{"compound": "simple cubic Ge", "space_group": "Pm-3m", "system": "neutral Ge vacancy, 32-atom cell", "method": "LDA", "density of states within about 0.4 eV of the Fermi level [states/eV per atom]": 0.464}